When a 2D sheet of Sn2Ge2SeTe3 is calculated with DFT-LDA (remark: doubtful), the electron affinity is 3.88 eV.
We ran HSE06@PBE on a 2D sheet of GeSb2Se2Te2 (+2.4% biaxial strain in its plane) (remark: doubtful) and found that its electron affinity is 5.51 eV.
We ran LAK on a 2D sheet of Mo2SSe3 (-1.5% uniaxial strain along a shortest lattice vector) (remark: doubtful) and found that its electron affinity is 3.61 eV.
When a 2D sheet of Bi2Te3 is calculated with HSE06@PBE, the electron affinity is 4.06 eV.